crystal  space group  functional  result
Ba2SbAs2  P4/mbm  r2SCAN+rVV10  mean Bader basin volume (Ba) 27.4 Å³; mean Bader basin volume (Sb) 39.2 Å³; mean Bader basin volume (As) 29.8 Å³
C$_{16}$H$_{20}$Cu$_2$MgN$_2$O$_{22}$  P$\bar{1}$  r2SCAN+rVV10  mean Bader basin volume (N) 7.2 Å³; mean Bader basin volume (H) 2.4 Å³; mean Bader basin volume (Cu) 9.9 Å³; mean Bader basin volume (Mg) 4.6 Å³; mean Bader basin volume (C) 8.2 Å³; mean Bader basin volume (O) 15.6 Å³